DFT results

r2SCAN+U gives Mn1 O4 Sn1 (space group Cmmm, #65) a density of 6.15 g/cm³ and an energy above competing phases of 57 meV/atom.
r2SCAN meta-GGA predicts that Sb1 Te1 Ti1 (space group P4/nmm, #129) has a formation energy of -0.41 eV per atom.
the study of adsorption in HSE06 (starting from r2SCAN's structures) gives the (001) face of Be4 O5 Sr1 (space group C2, #5) an adsorption energy of F by HSE06 of 1.95 eV.
HSE06 hybrid DFT gives sodium peroxide (space group P$\bar{6}$2m, #189) a computed band gap of 3.99 eV.
r2SCAN meta-GGA predicts that Ge1 N3 Sc4 (space group P6$_{3}$/mmc, #194) has a bulk modulus of 162 GPa.
r2SCAN meta-GGA predicts that Hf2MoSi2 (space group P4/mbm) has a bulk modulus of 183 GPa.
r2SCAN+U predicts that tetragonal CuRh$_{2}$O$_{4}$ has a bulk modulus of 172 GPa.
r2SCAN meta-GGA gives P1 Zr3 (space group P4$_{2}$/n, #86) a bulk modulus of 129 GPa.
r2SCAN meta-GGA predicts that the (001) face of Ge2 Ir3 Li1 (space group Pnma, #62) has a surface energy of 1.51 J/m².
r2SCAN meta-GGA gives a neutral Zr vacancy in Zr5AgIn2 (space group Cmmm) a change of the net moment by a vacancy of 0.00 μB.
r2SCAN meta-GGA gives Ta3Os (space group P4/nmm) a net magnetic moment of 0.00 μB per atom.
r2SCAN meta-GGA gives Tc1 Zr1 (space group Pm$\bar{3}$m, #221) a density of 8.92 g/cm³, an energy above competing phases of -46 meV/atom, a cohesive energy of 6.37 eV/atom and a states at Fermi level of 0.90 per eV per atom.
r2SCAN meta-GGA gives Cr4 La7 O24 Ru4 Sr1 (space group Pm, #6) a formation energy of -2.75 eV per atom.
HSE06 hybrid DFT gives Ba1 O4 Zn3 (space group P2$_{1}$/m, #11) a computed least direct gap of 3.32 eV and a computed band gap with spin-orbit coupling of 3.30 eV.
r2SCAN meta-GGA gives the (001) face of cesium dimolybdate (space group P$\bar{1}$, #2) a surface energy of 0.14 J/m².
r2SCAN meta-GGA gives Y3ScS6 (space group Ia-3) a volume of 24.5 Å³ per atom.